When interstitial O in Ba3Zr2O7 (I4/mmm) (in the growth that favours it most) is calculated with r2SCAN with HSE06 band edges, the ΔE_f(q = +2) with the Fermi energy at the VBM is 0.98 eV.
We ran r2SCAN with HSE06 band edges on interstitial O in orthorhombic CaZrO3 (Pnma) (in the growth that favours it most) and found that its ΔE_f(q = +4) with the Fermi energy at the VBM is 0.89 eV, its ΔE_f(q = +3) with the Fermi energy at the VBM is -0.11 eV and its ΔE_f(q = +2) with the Fermi energy at the VBM is 0.51 eV.
When a Cl-on-O substitution (Cl(O)) in trigonal indium tellurate (P321) (at (0.22, 0.46, 0.71), Wyckoff 6g, synthesis conditions most conducive to this defect) is calculated with r2SCAN with HSE06 band edges (remark: further charges may be stable), the ΔE_f(q = +1) with the Fermi energy at the VBM is -0.56 eV.
We ran r2SCAN with HSE06 band edges on a Nb-on-Hf substitution (Nb(Hf)) in tetragonal Hf3SiO8 (I-42m) (Wyckoff position 4d (0, 0.5, 0.25), growth conditions most favorable for the defect) and found that its ΔE_f(q = +1) with the Fermi energy at the VBM is -3.59 eV, its ΔE_f(q = 0) with the Fermi energy at the VBM is 0.46 eV, its ΔE_f(q = -1) with the Fermi energy at the VBM is 5.11 eV, its ΔE_f(q = -2) with the Fermi energy at the VBM is 11.22 eV and its ΔE_f(q = -3) with the Fermi energy at the VBM is 17.11 eV.
We ran r2SCAN+rVV10 with HSE06 band edges on Gd on Cd's site in Cd(CH4N2S)2(SCN)2·2H2O (P-1) (in equilibrium with the phases into which the crystal would decompose) and found that its ΔE_f(q = +1) with the Fermi energy at the VBM is -0.54 eV, its ΔE_f(q = 0) with the Fermi energy at the VBM is 2.52 eV and its ΔE_f(q = -1) with the Fermi energy at the VBM is 4.69 eV.
When a W-on-Bi substitution (W(Bi)) in monoclinic Ba2LaBiO6 (C2/m) (growth conditions giving the lowest defect formation energy) is calculated with r2SCAN with HSE06 band edges, the ΔE_f(q = +1) with the Fermi energy at the VBM is -2.12 eV.
We ran r2SCAN+rVV10 with HSE06 band edges on an I antisite on the O site (I(O)) in cubic antiperovskite K3OI (growth conditions giving the lowest defect formation energy) (remark: further charges may be stable) and found that its ΔE_f(q = +1) with the Fermi energy at the VBM is 0.24 eV and its ΔE_f(q = 0) with the Fermi energy at the VBM is 2.53 eV.
When a F-on-O substitution (F(O)) in orthorhombic Ba2CaPd3O6 (Fmmm) (Wyckoff position 32p (0.19, 0.12, 0.4), under the most favorable growth conditions for the defect) is calculated with r2SCAN with HSE06 band edges (remark: further charges may be stable), the ΔE_f(q = +1) with the Fermi energy at the VBM is 0.57 eV.
When a Cu interstitial (Cu(i)) in tetragonal rutile tin dioxide (growth conditions giving the lowest defect formation energy) is calculated with r2SCAN with HSE06 band edges, the ΔE_f(q = +1) with the Fermi energy at the VBM is -0.10 eV.
We ran r2SCAN with HSE06 band edges on C on N's site in YWN3 (C2/c) (site 8f at 0.14 0.5 0.44, in the growth that favours it most) (remark: further charges may be stable) and found that its ΔE_f(q = +2) with the Fermi energy at the VBM is 0.28 eV.
When the O self-interstitial (O(i)) in monoclinic zirconia (growth conditions giving the lowest defect formation energy) is calculated with r2SCAN with HSE06 band edges, the ΔE_f(q = +2) with the Fermi energy at the VBM is 0.65 eV and the ΔE_f(q = 0) with the Fermi energy at the VBM is 2.56 eV.
We ran r2SCAN+rVV10 with HSE06 band edges on Gd on Hg's site in MgHg2S3 (Imm2) (in the growth that favours it most) and found that its ΔE_f(q = +1) with the Fermi energy at the VBM is -0.04 eV and its ΔE_f(q = 0) with the Fermi energy at the VBM is 1.48 eV.
When an O vacancy (V(O)) in orthorhombic CaP4O11 (Cmce) (at (0.13, 0.15, 0.6), Wyckoff 16g, synthesis conditions most conducive to this defect) is calculated with r2SCAN with HSE06 band edges (remark: further charges may be stable), the ΔE_f(q = +2) with the Fermi energy at the VBM is -2.43 eV.
We ran r2SCAN with HSE06 band edges on a Fe-on-Ba substitution (Fe(Ba)) in rhombohedral barium nitride hydride (R-3m) (growth conditions giving the lowest defect formation energy) and found that its ΔE_f(q = +4) with the Fermi energy at the VBM is -3.10 eV, its ΔE_f(q = +3) with the Fermi energy at the VBM is -2.17 eV, its ΔE_f(q = +2) with the Fermi energy at the VBM is -0.31 eV and its ΔE_f(q = +1) with the Fermi energy at the VBM is 0.20 eV.
When a S-on-N substitution (S(N)) in rhombohedral Al3O3N (R-3m) (growth conditions giving the lowest defect formation energy) is calculated with r2SCAN with HSE06 band edges, the ΔE_f(q = +1) with the Fermi energy at the VBM is -1.21 eV.
When a F-on-O substitution (F(O)) in orthorhombic Ba2Nb2O7 (Cmc21) (4a site, fractional coordinates 0, 0.3, 0.21, growth limit where the defect forms most readily) is calculated with r2SCAN with HSE06 band edges (remark: further charges may be stable), the ΔE_f(q = 0) with the Fermi energy at the VBM is 0.53 eV.
We ran r2SCAN with HSE06 band edges on a N vacancy (V(N)) in triclinic Hf2ON2 (P1) (1a site, fractional coordinates 0.98, 0.2, 0.92, growth limit where the defect forms most readily) (remark: further charges may be stable) and found that its ΔE_f(q = +1) with the Fermi energy at the VBM is 0.03 eV.
We ran r2SCAN with HSE06 band edges on a La-on-Ba substitution (La(Ba)) in rhombohedral Ba3W2O9 (R-3c) (growth conditions giving the lowest defect formation energy) and found that its ΔE_f(q = +1) with the Fermi energy at the VBM is -2.37 eV and its ΔE_f(q = -1) with the Fermi energy at the VBM is 5.87 eV.
We ran r2SCAN with HSE06 band edges on Al on Hf's site in HfTi3O8 (P-1) (in the growth that favours it most) and found that its ΔE_f(q = 0) with the Fermi energy at the VBM is 1.96 eV and its ΔE_f(q = -1) with the Fermi energy at the VBM is 2.92 eV.
When a W-on-Ta substitution (W(Ta)) in monoclinic SnTa2O6 (C2/c) (growth conditions giving the lowest defect formation energy) is calculated with r2SCAN with HSE06 band edges, the ΔE_f(q = +1) with the Fermi energy at the VBM is -1.38 eV, the ΔE_f(q = 0) with the Fermi energy at the VBM is 0.63 eV and the ΔE_f(q = -1) with the Fermi energy at the VBM is 2.91 eV.
When a La-on-Ba substitution (La(Ba)) in orthorhombic barium yttrium oxide (Pnma) (growth conditions giving the lowest defect formation energy) is calculated with r2SCAN with HSE06 band edges (remark: further charges may be stable), the ΔE_f(q = +1) with the Fermi energy at the VBM is -3.64 eV.
When a W-on-Nb substitution (W(Nb)) in monoclinic Nb2O2(Se2O5)(SeO3)2 (Pc) (2a site, fractional coordinates 0, 0.0, 0, growth limit where the defect forms most readily) is calculated with r2SCAN with HSE06 band edges, the ΔE_f(q = +1) with the Fermi energy at the VBM is -1.28 eV, the ΔE_f(q = 0) with the Fermi energy at the VBM is 1.71 eV and the ΔE_f(q = -1) with the Fermi energy at the VBM is 4.24 eV.
When a Cl-on-O substitution (Cl(O)) in triclinic silver ditungstate (P-1) (2i, frac. coords. 0.17 0.51 0.7, atomic μ fixed by the host's decomposition phases) is calculated with r2SCAN with HSE06 band edges, the ΔE_f(q = +1) with the Fermi energy at the VBM is 0.32 eV.
When a Cl-on-O substitution (Cl(O)) in pseudowollastonite-type barium germanate (8f site at (0.22, 0.41, 0.39), most favorable growth conditions for the defect) is calculated with r2SCAN with HSE06 band edges, the ΔE_f(q = +1) with the Fermi energy at the VBM is -1.56 eV.
When a Ga-on-Ge substitution (Ga(Ge)) in rhombohedral ordered GeTe0.875Se0.125 (R3m) (9b (0.16 0.84 0.83), allowed μ_i giving the lowest defect E_form) is calculated with r2SCAN+rVV10 with HSE06 band edges, the ΔE_f(q = 0) with the Fermi energy at the VBM is 0.88 eV and the ΔE_f(q = -1) with the Fermi energy at the VBM is 0.88 eV.
We ran r2SCAN with HSE06 band edges on a N-on-O substitution (N(O)) in tetragonal yttrium oxytelluride (I4/mmm) (growth conditions giving the lowest defect formation energy) and found that its ΔE_f(q = 0) with the Fermi energy at the VBM is 1.36 eV and its ΔE_f(q = -1) with the Fermi energy at the VBM is 1.37 eV.
We ran r2SCAN with HSE06 band edges on N on O's site in Y3BiO3 (C2/m) (site 4i at 0.34 0 0.99, in the growth that favours it most) (remark: further charges may be stable; Its formation energy is below zero at every Fermi level, so either the crystal takes up this defect in bulk, or a competing phase that would limit it isn't listed) and found that its ΔE_f(q = -1) with the Fermi energy at the VBM is -0.15 eV.
We ran r2SCAN with HSE06 band edges on an Al-on-Hf substitution (Al(Hf)) in triclinic CeHf3O8 (P1) (1a site, fractional coordinates 0.48, 0.51, 0.95, growth limit where the defect forms most readily) and found that its ΔE_f(q = 0) with the Fermi energy at the VBM is 2.57 eV and its ΔE_f(q = -1) with the Fermi energy at the VBM is 3.51 eV.
When a Fe-on-Ga substitution (Fe(Ga)) in beta-gallium oxide (4i, frac. coords. 0.34 0 0.19, growth conditions minimizing the defect's E_form) is calculated with r2SCAN with HSE06 band edges, the ΔE_f(q = +2) with the Fermi energy at the VBM is -2.02 eV, the ΔE_f(q = +1) with the Fermi energy at the VBM is -1.14 eV and the ΔE_f(q = 0) with the Fermi energy at the VBM is 0.28 eV.
We ran r2SCAN with HSE06 band edges on a Mn-on-Ti substitution (Mn(Ti)) in orthorhombic La2TiO5 (Pnma) (growth conditions giving the lowest defect formation energy) (remark: further charges may be stable) and found that its ΔE_f(q = +1) with the Fermi energy at the VBM is -1.06 eV and its ΔE_f(q = 0) with the Fermi energy at the VBM is 0.59 eV.
When substitutional B (B(Si)) in open-framework silicon (Si24) (Cmcm) (8f site at (0, 0.03, 0.09), most favorable growth conditions for the defect) is calculated with r2SCAN with HSE06 band edges, the ΔE_f(q = 0) with the Fermi energy at the VBM is 1.34 eV and the ΔE_f(q = -1) with the Fermi energy at the VBM is 1.38 eV.
When Cl on O's site in Li4GeO4 (Cmcm) (site 8f at 0 0.2 0.51, in the growth that favours it most) is calculated with r2SCAN with HSE06 band edges, the ΔE_f(q = +1) with the Fermi energy at the VBM is -1.28 eV.